Cu2HfS2Se [#12], (100) slab, 9.2-Å-thick slab / DFT-HSE06 / calculated band gap E_g: 2.0 eV
In2ZrBr6 [R-3] / optB88-vdW / formation energy per atom: -1.6 eV per atom
PtPb2 [I4/mcm], (100) surface, 10.5 Å film / r2SCAN+SOC / surface formation energy: 0.3 J/m²
Nb12Pd3In [Pmmm], neutral Nb vacancy (site 1 of 5), 32-atom cell, from the pure elements / DFT-r2SCAN / formation energy E_f: 2.6 eV
AgAlS2 [P3m1], Pt substituting for Al, 1 in 9 / DFT-PBEsol (remark: doubtful: the moment doesn't fit the electron count, so bands are partly filled on this k-mesh) / total spin moment per cell: 0.768 μB / maximum site-projected spin moment: 0.250 μB
Mg4W3TeO16 [#5] / DFT-PBEsol / mixing energy relative to MgWO4 and MgTeO4 in the P2/c structure: -5.549 meV per atom
KAgF3 [Pnma], (100) surface, 9.2 Å film / DFT-HSE06 / electron work function: 6.5 eV
Mn5FeNi4 [P4/m], neutral Fe-on-Mn antisite (8-fold site), 30-atom cell / DFT-r2SCAN / average outward movement of the atoms coordinating the defect site: -0.043 angstrom / largest displacement magnitude among host-lattice atoms: 0.092 angstrom